Calculated properties

the study of a defect (r²SCAN+rVV10, against HSE06's band edges, with one trapped carrier's self-interaction removed) gives an As dopant on a S site in ordered CdSe0.8S0.2 (P3m1, #156) a defect formation energy for a midgap Fermi level, minimized over the allowed atomic chemical potentials of 0.82 eV.